First-principles data

- amorphous InGaZnO4 of low density (4.75 g/cm³), In atom (bonded to 5 O and 1 H; to 5 O without the defect; 2.04 Å from the defect) at an O vacancy holding one H (charge +1; as H on metal; the missing O was bonded to 2 In, 1 Ga and 1 Zn; nearest metals Ga at 2.0 Å, In at 2.0 Å, In at 2.5 Å, Zn at 2.8 Å and Zn at 3.5 Å): HSE06 on r2SCAN geometries (remark: such values missed their lab check, which had only other elements; a learned potential made the glass) quadrupole coupling C_Q of ¹¹⁵In 350 MHz